Formula; Space group; Case; Method; Remark; Result
Mg6TiO8; Fm-3m; +2% uniaxial strain along [001], other dimensions held; r2SCAN meta-GGA; -; computed bandgap 4.1 eV
ZnHgSeTe; P-4m2, tetragonal; -; Stillinger-Weber (force field); -; volume per atom 28 A^3/atom
GaFeO4; P21/c, monoclinic; -; MACE-MPA-0 (machine-learned potential); not the ground state; "G_Hill 52.06 GPa; aggregate Young's modulus Y (VRH) 136.2 GPa; ν (Hill average) 0.308; longitudinal sound velocity v_l (polycrystalline) 6.077 km s⁻¹; polycrystalline transverse sound velocity 3.203 km s⁻¹; Debye temperature from elastic wave velocities 489.4 K"
La3AuN3; P4/mmm; +2.25% uniaxial strain along [100], other dimensions held; HSE06 hybrid DFT; -; "electronic density of states near the Fermi level (within about 0.2 eV) 0.229 states/eV per atom; strain energy per atom 5.604 meV per atom; applied uniaxial stress (σ > 0 for tension) 4.324 GPa"